Calculated properties

MACE-MPA-0 (machine-learned potential) predicts that Cr2SbTe6 [P-31m] (remark: not the ground state) has a lowest zone-center optical phonon frequency (negative if imaginary) of 41.24 cm-1.
r²SCAN+rVV10 gives neutral Ti_Cu in copper titanate [#2] (calculated in a cell of 30 atoms) a total spin moment ms of the cell of 0.972 Bohr magnetons and a largest local spin magnetic moment μ_spin of 0.501 Bohr magnetons.
WC predicts that the (11-20) CsSnSb surface [#186] (4.5-Å-thick slab) (remark: doubtful: it includes the strain energy of another functional's geometry) has a γ_surf of 0.31 J m-2.
HSE12 predicts that the (010) SrAuSbTe3 surface [#11] (8.8-Å-thick slab) has a computed lowest direct bandgap of 1.589 eV.
BEEF-vdW predicts that RbCuCl3 [I4/mcm] has an electronic DOS in a window of about ±0.2 eV centered on the Fermi energy of 0.198 states/eV per atom.
r2SCAN meta-GGA predicts that Ni2PtI9 [#143] has a magnetic moment per atom of 0.26 μ_B/atom.
r2SCAN meta-GGA gives Re_Pd in C11b Ti2Pd (site fraction 1/9) a substitution energy of 0.46 eV.
r²SCAN+SOC gives the (10-10) La3In2Ga surface [#164] (18.8-Å-thick slab) (remark: doubtful: it includes the strain energy of another functional's geometry) a γ_surf of 0.90 J m-2.